Computed values

Q: What does HSE06 hybrid DFT give for orthorhombic Ag2ZnGeS4 (Pmn21)?
A: The formation energy of the most stable exchange antisite pair is 0.45 eV.

Task: estimate the r2SCAN meta-GGA result for monoclinic Ag2GaAlO4 (P2/c) (elements: metals).
Answer: formation energy of the most stable exchange antisite pair 0.00 eV

Task: estimate the r2SCAN meta-GGA result for tetragonal In2SbAs (P-4m2) (elements: metals).
Answer: formation energy of the most stable exchange antisite pair -0.06 eV

Task: estimate the r2SCAN meta-GGA result for YMnIr (Imma).
Answer: formation energy of the most stable exchange antisite pair 0.62 eV

Task: estimate the r2SCAN meta-GGA result for monoclinic Fe5Ge (C2/m) (elements: metals).
Answer: formation energy of the most stable exchange antisite pair 0.46 eV

Q: What does r2SCAN meta-GGA give for ZrNb5C5 (C2/m) (elements: metals)?
A: The formation energy of the most stable exchange antisite pair is 0.20 eV.

Q: What does r2SCAN meta-GGA give for tetragonal Ga4SnSb2Te (I-42m)?
A: The formation energy of the most stable exchange antisite pair is 0.14 eV.

Q: What does r2SCAN meta-GGA give for orthorhombic Fe3Ni3Pt2 (Pmmm)?
A: The formation energy of the most stable exchange antisite pair is 0.16 eV.

Q: What does r2SCAN meta-GGA give for tetragonal Pr5Si3 (I4/mcm)?
A: The formation energy of the most stable exchange antisite pair is 2.74 eV.

Q: What does r2SCAN meta-GGA give for orthorhombic TiCu3Al (Cmcm)?
A: The formation energy of the most stable exchange antisite pair is 0.65 eV.

Task: estimate the r2SCAN meta-GGA result for orthorhombic LaMgSi (Pnma) (elements: metals).
Answer: formation energy of the most stable exchange antisite pair 1.71 eV

Task: estimate the r2SCAN meta-GGA result for tetragonal Fe3Ni12Ge (P4/mmm).
Answer: formation energy of the most stable exchange antisite pair 0.16 eV